DFT results

At the rev-vdW-DF2 on r2SCAN+rVV10 geometries level, the reaction Ge-Se + HCl → Ge-Cl + H-Se of one molecule with one Ge-Se bond in vitreous GeSe (one site chosen for a low-lying TS, d(Ge–Se) = 2.55 Å, ∠Ge–Se–Ge = 107°, 2 Se on the attacked Ge, 2 Ge on the leaving Se) (remark: not checked against measurements; a learned potential made the glass) shows an energy of the molecule beside the bond before it reacts (relative to the free gas and the empty glass) of 0.03 eV.